Simulation summary

We ran evGW0 from r2SCAN on chalcopyrite zinc germanium diarsenide and found that its evGW0 direct band gap is 1.11 eV. In the lab, it shows a band gap of 1.15 eV (chalcopyrite, 300 K).